Q: What does r²SCAN-D4//ωB97X-D3(BJ) give for gaseous Al(NMe2)3 (name: tris(dimethylamido)aluminium) (remark: not checked against measurements)?
A: The adiabatic ionization energy is 7.22 eV.

Q: What does r²SCAN-D4//ωB97X-D3(BJ) give for the gas-phase ion-pair dissociation e⁻ + CH2CN → CH2C⁻ + N⁺ + e⁻ (parent molecule: cyanomethyl radical) (remark: not checked against measurements)?
A: The minimum energy thermochemically required for the reaction at 0 K is 20.72 eV.